| Formula | Space group | System | Theory | Result |
|---|---|---|---|---|
| tetragonal Cu4Ga2Sr(312) surface | I4/mmm, #139 | slab: large | r2SCAN meta-GGA | r²SCAN adsorption energy of F -2.361 eV |
| monoclinic O3Sn2 | P2_1/c, #14 | - | the study of doping limits (r²SCAN+rVV10, against HSE06's band edges) | VBM-referenced Fermi energy at the hole-doping limit 0.04 eV; CBM energy minus n-type Fermi-level pinning energy -0.23 eV |
| tetragonal Br4PdTl2 | P4/mmm, #123 | - | r²SCAN+rVV10 | V/N 33.3 Å³/atom |
| triclinic Al3Ca3N5 | P-1, #2 | - | G0W0@r²SCAN | calculated G₀W₀ quasiparticle band gap 4.34 eV |